Computed values

When Ti₆GaN (112̄0) (R3̄) (3.8 Å film) is calculated with DFT-r2SCAN, the mean nearest-neighbor separation is 2.094 Å, the slab thickness between the outermost nuclei is 2.892 Å and the min. internuclear distance is 1.952 Å.
When Cd₄AsSe₂I (100) (I4̄2m) (9.3 Å film) is calculated with DFT (LDA), the ionization energy is 5.32 eV.
When an atomically thin sheet of CuAsO₂ (P1̄) (2 layers) is calculated with PBEsol+D3(BJ), the calculated Eg (direct) is 1.530 eV.
We ran DFT-r2SCAN on the (100) surface of Na2TlPO4 (I-42m) (11.2 Å film) and found that its calculated Eg (direct) is 2.928 eV.